Calculated properties

Within DFT-r2SCAN, C3GaV4 (P6_3/mmc) is found to have an imaginary dielectric function ε2 (interband only) at 0.5 eV of 20, an imaginary dielectric function ε2 (interband only) at 0.75 eV of 19, an imaginary dielectric function ε2 (interband only) at 1 eV of 33, an imaginary dielectric function ε2 (interband only) at 1.25 eV of 51, an imaginary dielectric function ε2 (interband only) at 1.5 eV of 45 and an imaginary dielectric function ε2 (interband only) at 2 eV of 26.
CuGa2LaPd (P4/nmm) was studied in DFT-r2SCAN, where its imaginary dielectric function ε2 (interband only) at 0.5 eV equals 71, its imaginary dielectric function ε2 (interband only) at 0.75 eV equals 43, its imaginary dielectric function ε2 (interband only) at 1 eV equals 31, its imaginary dielectric function ε2 (interband only) at 1.25 eV equals 26, its imaginary dielectric function ε2 (interband only) at 1.5 eV equals 21 and its imaginary dielectric function ε2 (interband only) at 2 eV equals 13.
Within DFT-r2SCAN, Al2Pd4ScTi (P4/mmm) is found to have an imaginary dielectric function ε2 (interband only) at 0.5 eV of 60, an imaginary dielectric function ε2 (interband only) at 0.75 eV of 34, an imaginary dielectric function ε2 (interband only) at 1 eV of 36, an imaginary dielectric function ε2 (interband only) at 1.25 eV of 23, an imaginary dielectric function ε2 (interband only) at 1.5 eV of 16 and an imaginary dielectric function ε2 (interband only) at 2 eV of 12.
RhTi3Se6 (R-3) was studied in DFT-r2SCAN, where its imaginary dielectric function ε2 (interband only) at 0.5 eV equals 55, its imaginary dielectric function ε2 (interband only) at 0.75 eV equals 36, its imaginary dielectric function ε2 (interband only) at 1 eV equals 20, its imaginary dielectric function ε2 (interband only) at 1.25 eV equals 12, its imaginary dielectric function ε2 (interband only) at 1.5 eV equals 13 and its imaginary dielectric function ε2 (interband only) at 2 eV equals 10.
Ba2Ga4GePd3 (P-4m2) was studied in DFT-r2SCAN, where its imaginary dielectric function ε2 (interband only) at 3 eV equals 7.8 and its imaginary dielectric function ε2 (interband only) at 5 eV equals 4.9.
Al3Ca3Ge2Ni (P-62m) was studied in DFT-r2SCAN, where its imaginary dielectric function ε2 (interband only) at 0.5 eV equals 7.9, its imaginary dielectric function ε2 (interband only) at 0.75 eV equals 12, its imaginary dielectric function ε2 (interband only) at 1 eV equals 21, its imaginary dielectric function ε2 (interband only) at 1.25 eV equals 35, its imaginary dielectric function ε2 (interband only) at 1.5 eV equals 21 and its imaginary dielectric function ε2 (interband only) at 2 eV equals 27.
Within DFT-r2SCAN, CoGe4La2Pd3 (P4mm) is found to have an imaginary dielectric function ε2 (interband only) at 0.5 eV of 97, an imaginary dielectric function ε2 (interband only) at 0.75 eV of 39, an imaginary dielectric function ε2 (interband only) at 1 eV of 33, an imaginary dielectric function ε2 (interband only) at 1.25 eV of 21, an imaginary dielectric function ε2 (interband only) at 1.5 eV of 14 and an imaginary dielectric function ε2 (interband only) at 2 eV of 11.
Pd2IrTe4 (C2/m) was studied in DFT-r2SCAN, where its imaginary dielectric function ε2 (interband only) at 3 eV equals 11 and its imaginary dielectric function ε2 (interband only) at 5 eV equals 7.2.
Within DFT-r2SCAN, As2Pt3 (C2/c) is found to have an imaginary dielectric function ε2 (interband only) at 3 eV of 15 and an imaginary dielectric function ε2 (interband only) at 5 eV of 9.0.
MgMnPt6 (P4/mmm) was studied in DFT-r2SCAN, where its imaginary dielectric function ε2 (interband only) at 3 eV equals 13 and its imaginary dielectric function ε2 (interband only) at 5 eV equals 4.8.
Zr3Ru2Ir (P4/mmm) was studied in DFT-r2SCAN, where its imaginary dielectric function ε2 (interband only) at 0.5 eV equals 85, its imaginary dielectric function ε2 (interband only) at 0.75 eV equals 43, its imaginary dielectric function ε2 (interband only) at 1 eV equals 32, its imaginary dielectric function ε2 (interband only) at 1.25 eV equals 25, its imaginary dielectric function ε2 (interband only) at 1.5 eV equals 23 and its imaginary dielectric function ε2 (interband only) at 2 eV equals 17.
Ni4SiZn3 (P4/mmm) was studied in DFT-r2SCAN, where its imaginary dielectric function ε2 (interband only) at 3 eV equals 9.0 and its imaginary dielectric function ε2 (interband only) at 5 eV equals 7.9.
La2Pd9Sc (P4/mmm) was studied in DFT-r2SCAN, where its imaginary dielectric function ε2 (interband only) at 0.5 eV equals 16, its imaginary dielectric function ε2 (interband only) at 0.75 eV equals 3.4, its imaginary dielectric function ε2 (interband only) at 1 eV equals 1.6, its imaginary dielectric function ε2 (interband only) at 1.25 eV equals 1.7, its imaginary dielectric function ε2 (interband only) at 1.5 eV equals 5.4 and its imaginary dielectric function ε2 (interband only) at 2 eV equals 21.
Sr3Al2Si2 (Immm) was studied in DFT-r2SCAN, where its imaginary dielectric function ε2 (interband only) at 3 eV equals 13 and its imaginary dielectric function ε2 (interband only) at 5 eV equals 5.2.
Within DFT-r2SCAN, Mn2Si2Th (I4/mmm) is found to have an imaginary dielectric function ε2 (interband only) at 0.5 eV of 43, an imaginary dielectric function ε2 (interband only) at 0.75 eV of 37, an imaginary dielectric function ε2 (interband only) at 1 eV of 23, an imaginary dielectric function ε2 (interband only) at 1.25 eV of 23, an imaginary dielectric function ε2 (interband only) at 1.5 eV of 25 and an imaginary dielectric function ε2 (interband only) at 2 eV of 23.
Within DFT-r2SCAN, Ag2CaSr (P4/mmm) is found to have an imaginary dielectric function ε2 (interband only) at 0.5 eV of 20, an imaginary dielectric function ε2 (interband only) at 0.75 eV of 4.9, an imaginary dielectric function ε2 (interband only) at 1 eV of 3.5, an imaginary dielectric function ε2 (interband only) at 1.25 eV of 4.1, an imaginary dielectric function ε2 (interband only) at 1.5 eV of 5.7 and an imaginary dielectric function ε2 (interband only) at 2 eV of 9.0.